Cu4Co3RhO8 (R-3m), gap: HSE06, wavelength: 238, period: 96, width: 29, height: 144
functional: r²SCAN+U with the gap of HSE06, with independent particles
film's refractive index n at 238 nm: 3.09
film's extinction coefficient k at 238 nm: 1.66